DFT results

compound & space group & theory & remark & energy of mixing from Ru2Ni3Al5 and Ru2Ni3Si5 in the Cmmm structure [meV/atom] \\
\hline
Ru$_2$Ni$_3$Al$_3$Si$_2$ & Amm2, orthorhombic & MACE-MPA-0 (machine-learned potential) & doubtful: the cell and its end members may not have kept one structure & -57.60 \\
Ru$_2$Ni$_3$Al$_2$Si$_3$ & Amm2, orthorhombic & GGA-PBEsol & doubtful: the cell and its end members may not have kept one structure & -60.37 \\